Calculated properties

Crystal, Space group, Method, Computed least direct gap [eV]
LuScSi2O7, "C2, #5", HSE06, 6.71